DFT results

According to DD-PBE0 on HSE06 geometries, Hf-site Sr paired with Hf-site Sr in o-HfO2 in Pca2_1, orthorhombic (charge -1, spin 1/2, about C1 symmetry, nucleus: Sr with 8 O at 2.33 to 2.96 Å, part of the defect, 2.33 Å from the atom with the most spin) (remark: the electron may be partly the host's own) has a ⁸⁷Sr quadrupolar coupling constant C_Q of -84.1 MHz and an integrated spin magnetization in the atom's Voronoi volume of 0.023 electrons.